First-principles data

Calculations on tetragonal ordered NiPtSn0.5Si0.5 (P4mm) with r2SCAN yield a density of states at the Fermi level of 0.24 per eV per atom.

With r2SCAN, we obtain for WRuAl (Cmcm) a G-modulus of 135 GPa, an E of 342 GPa, a ν of 0.27, a theoretical density of 12.1 g/cc, a hydrostatic bulk modulus of 246 GPa and an A_U of 0.10.

Calculations on orthorhombic Ag3PdY2 (Pmm2) with r2SCAN yield a reflectivity (450 nm) of 42 %, a reflectivity (550 nm) of 59 %, a reflectivity (633 nm) of 69 % and a reflectivity (650 nm) of 70 %.

With r2SCAN, we obtain for K2SrTh2Mo6O24 (P-1) an electron effective mass m* of 20.00 mₑ.

Calculations on Pb3SeS2 (C2/c) with r2SCAN+rVV10 yield an average volume per atom of 27.1 Å³ per atom.

Calculations on Zr2GeSb (R-3m) with r2SCAN yield a compression modulus of 106 GPa.

With r2SCAN, we obtain for rhombohedral ordered ZrSb0.5As0.5 (R3m) a reflectivity (450 nm) of 48 %, a reflectivity (550 nm) of 50 %, a reflectivity (633 nm) of 50 % and a reflectivity (650 nm) of 50 %.

Calculations on lithium sodalite (Al3Li4Si3O12Cl) with r2SCAN yield a zz component of the Li electric-field-gradient tensor in its principal axis system of 0.031 ×10²¹ V/m², an EFG asymmetry parameter η at the Li site of 0.00, a magnitude of C_Q(Li) of 0.030 MHz, a highest-frequency Li NQR line of 0.015 MHz, a zz component of the Al electric-field-gradient tensor in its principal axis system of -0.27 ×10²¹ V/m² and an EFG asymmetry parameter η at the Al site of 0.00.

Calculations on Mg2Pd5In (Pbam) with r2SCAN yield an Im ε_inter at ħω = 3 eV of 8.7 and an Im ε_inter at ħω = 5 eV of 5.6.

Calculations on monoclinic TcRa2F8 (C2/m) with HSE06 yield a calculated VBM–CBM gap of 4.32 eV.

Calculations on hexagonal YCeH2Cl4 (P-6m2) with r2SCAN+rVV10 yield a mean Bader basin volume V_Bader of Ce of 18.1 Å3, a mean Bader basin volume V_Bader of Y of 13.8 Å3, a mean Bader basin volume V_Bader of H of 7.5 Å3 and a mean Bader basin volume V_Bader of Cl of 29.6 Å3.

Calculations on trigonal Ga2Pt3PdLa2 (P3m1) with r2SCAN yield a CIE 1976 lightness of 71, a colour parameter a* of 5, a CIE b* of -1 and a chroma C* of 5.

With r2SCAN+U, we obtain for monoclinic Ni2O5S (C2/m) a Ni 3d PDOS per atom integrated over occupied states of 8.2, a VBM-referenced center of mass of the occupied Ni 3d partial DOS of -3.28 eV, a S 3p PDOS per atom integrated over occupied states of 1.2, a VBM-referenced center of mass of the occupied S 3p partial DOS of -8.01 eV, an O 2p PDOS per atom integrated over occupied states of 5.0 and a VBM-referenced center of mass of the occupied O 2p partial DOS of -4.42 eV.

Calculations on orthorhombic Pt5SrAs2 (Immm) with r2SCAN yield an average volume per atom of 18.1 Å³ per atom.

With r2SCAN, we obtain for Sr2Pt4Al3Ge (P-4m2) a Pt 5d PDOS per atom integrated over occupied states of 9.2, a platinum 5d band centre (filled states only, Fermi level at zero) of -3.73 eV, an Al 3p PDOS per atom integrated over occupied states of 2.2, an aluminum 3p band centre (filled states only, Fermi level at zero) of -3.36 eV, a Ge 4s PDOS per atom integrated over occupied states of 1.5 and a germanium 4s band centre (filled states only, Fermi level at zero) of -8.87 eV.

Calculations on Ti2InN (P63/mmc) with r2SCAN yield a compression modulus of 150 GPa.

With r2SCAN+rVV10, we obtain for monoclinic CeNaP2Se6 (P21/c) a mean Bader basin volume V_Bader of Na of 10.3 Å3, a mean Bader basin volume V_Bader of Ce of 21.0 Å3, a mean Bader basin volume V_Bader of P of 14.6 Å3 and a mean Bader basin volume V_Bader of Se of 32.0 Å3.

With r2SCAN, we obtain for tetragonal Pa4BaO10 (I4/mmm) a density of states at the Fermi level of 0.30 per eV per atom.

With r2SCAN, we obtain for monoclinic HgCaK2F6 (P21/c) an effective hole mass along the ab-plane normal of 3.3 mₑ, a hole effective mass along the b axis of 4.3 mₑ and an a-axis hole mass m_h,a of 4.6 mₑ.

With r2SCAN+rVV10, we obtain for Y2MgSb4 (P-4m2) a mean Bader basin volume V_Bader of Y of 17.1 Å3, a mean Bader basin volume V_Bader of Mg of 8.0 Å3 and a mean Bader basin volume V_Bader of Sb of 38.4 Å3.

Calculations on tetragonal RhNi3Ca2Ge4 (P-4m2) with r2SCAN yield a G-modulus of 52.8 GPa, an E of 137 GPa, a ν of 0.30, a theoretical density of 6.59 g/cc, a hydrostatic bulk modulus of 113 GPa and an A_U of 0.27.

Calculations on monoclinic In4Ag2Ba3 (C2/m) with r2SCAN yield an Im ε_inter at ħω = 3 eV of 11 and an Im ε_inter at ħω = 5 eV of 3.8.

With r2SCAN, we obtain for monoclinic Au4Mg2Ba3 (C2/m) a formation energy of -0.67 eV atom⁻¹.

With r2SCAN, we obtain for hexagonal SnZn3Mg2 (P63/mmc) a Zn 3d PDOS at E_F (states/eV/Zn atom) of 0.007, a Sn 5s PDOS at E_F (states/eV/Sn atom) of 0.030 and a Sn 5p PDOS at E_F (states/eV/Sn atom) of 0.37.